InGaAl4As4P2 (space group #8) was studied in DFT-PBEsol, where its Vickers hardness predicted by an empirical model equals 5.957 GPa, its polycrystalline longitudinal sound velocity equals 5.628 km s⁻¹, its transverse acoustic velocity v_T in polycrystalline form equals 3.154 km s⁻¹ and its Debye temperature derived from elastic moduli equals 368.4 K. Within rev-vdW-DF2, Cd2Al2Se3Te2 (space group #164) ((0001) in-plane biaxial strain of +1.5%) is found to have a strain-induced change in total energy of 3.237 meV per atom and a direction-averaged in-plane stress σ_ip (positive for tension) of 1.311 GPa.